Calculated properties

| formula | symmetry | case | theory | remark | result |
|---|---|---|---|---|---|
| CH₃CH* → CH₃C* + H* on Al/Ru-terminated RuAl(110) | - | - | r²SCAN+rVV10//rev-vdW-DF2 | the same calculation in rev-vdW-DF2 missed its lab check; the saddle is mainly another motion than the bond's breaking; the slab's lower magnetic state isn't used | Ea from the adsorbed reactant 0.21 eV |
| (Gd, H) co-doped rutile TiO₂ (1 Ti-site Gd and 1 interstitial H in 16 f.u.) | - | lowest arrangement found, stress-free, space group P1, the ideal rutile cell's axes a ≤ b | LDA | not checked against measurements; the rutile cell can't hold a distortion that may lower it | lattice constant a 4.533 Å; b 4.626 Å; lattice parameter c 2.966 Å; volume per formula unit 31.09 Å^3; largest cell-angle deviation Δθ_max from 90° 0.8 deg |
| La₂Si₂O₇ in non-crystalline form | - | reaction Si-O + H2 → Si-H + H-O of one molecule with one Si-O bond, at one 1.61 Å bond picked as typical, with the attacked Si bonded to 4 O, and the leaving O to 1 Si and 2 La at angles of 100° and 143° to the bond | PBE0-D3(BJ) on r²SCAN+rVV10 geometries | barely checked against measurements; a learned potential made the glass; probably about 0.2 eV too low, to judge by coupled cluster on molecules; the search is unsure in glasses with a metal; includes the molecule's move from another atom, where it may react more easily; the attacked bond doesn't fully break | activation barrier ΔE‡ referenced to the molecule's most stable precursor state at the bond 1.77 eV |
| CHOH adsorbed on the (101̄5) face of ruthenium with an existing adlayer of 1.8 EtCp/nm² | - | 1.69 nm² cell | r²SCAN+rVV10//rev-vdW-DF2 | the same calculation in rev-vdW-DF2 missed its lab check on clean surfaces | energy of formation from CH₄(g), H₂O(g) and H₂(g) 0.89 eV |
| Hf_Ga near the a-HfO₂/a-InGa₃Zn₂O₈ interface | - | 0.7 Å into the amorphous InGa3Zn2O8 from interface 2, at a site bonded to 4 O, Fermi level at the VBM of amorphous InGa3Zn2O8, against hcp Hf and α-Ga | r2SCAN | one site in one model; not checked against measurements | formation energy of the +1 charge state -5.82 eV |
| zinc-blende InP | F-43m | Pd on In's site, in its lowest form at each charge | r2SCAN | the same atoms are lower as another defect; the spin is unsure | V_rel (q = +1, EF = VBM) -12.4 Å^3; V_rel (q = +1, EF = CBM) 1.3 Å^3; lower bound over defect orientations of the formation energy change per unit tensile biaxial strain in the (001) plane, charge +1, Fermi level at VBM -8 meV/%; maximum dE_f/dε over defect orientations for biaxial tensile strain in the (001) plane, q = +1, EF at the VBM 76 meV/%; lowest slope of formation energy vs. tensile strain among defect orientations, uniaxial stress along [110], charge +1, Fermi level at the valence band maximum -4 meV/%; max ∂E_form/∂ε for [110] uniaxial stress, tension positive, maximum taken over orientations, charge state q = +1, εF = VBM 38 meV/% |
| SnSSe (S-Sn-Se from the bottom) on SnS₂ bilayer sliding from AbC AbC to AbC BcA stacking | - | sites lettered from the bottom, anions in capitals, strained to a common lattice | optB86b-vdW | not checked against measurements; sensitive to the choice of valence shells | AbC AbC stacking interlayer binding energy 20.33 meV Å⁻²; sliding energy barrier from AbC AbC stacking 29.30 meV per unit cell; sliding barrier normalized by interface area, out of AbC AbC stacking 2.460 meV Å⁻²; barrier for layer sliding away from the AbC BcA registry 9.50 meV per unit cell; theoretical interlayer shear strength, sliding out of AbC AbC stacking 500 MPa |
| (110)-stacked superlattice of perovskite-structured SrTiO₃ and CaTiO₃ | - | 2 and 2 cation planes in turn, stress-free, space group P-1, pseudocubic axes a ≤ b, single domain at 0 K and fixed strain | LDA | the same calculation in r2SCAN+rVV10 missed its lab check; omits the quantum motion that keeps real SrTiO3 non-polar | relative permittivity perpendicular to the layers, evaluated between ±1 MV/cm 178; out-of-plane ΔP at E = 1 MV/cm 15.65 μC/cm²; energy storage density at 1 MV/cm perpendicular to the layers 6.63 J/cm³ |